DFT results

Ge5SiAsP5, sulfur replacing phosphorus (site 2 of 5) in a sheet, 6.67% S
functional: LDA
remark: doubtful
work function: 4.48 eV

tetragonal Mg2SnSiN4 (space group No. 82), neutral native silicon interstitial, 32-atom cell, from the pure elements
functional: PET-OMat-S (machine-learned potential)
ΔEf: 4.23 eV

HfSiC2 (space group P3m1), (11-20) surface, 5.0 Å film
functional: PBEsol
ionization potential (IP): 3.70 eV

AuGa (space group Pnma), (001) surface, 12.9 Å film
functional: PBE
mean distance to the closest neighbouring atom: 2.650 angstrom
distance between the top and bottom atomic planes of the slab: 11.66 angstrom
shortest interatomic distance d_min: 2.618 angstrom